formula; space group; method; remark; vacancy resistivity per at.% of Hf in excess of stoichiometry, dilute limit, for vacant Si sites [μΩ·cm]
HfSi; Pnma, no. 62; PBEsol + defect scattering theory; "not checked against measurements; only the initial slope, as a whole at.% may add far less; spin-orbit coupling would change it"; 182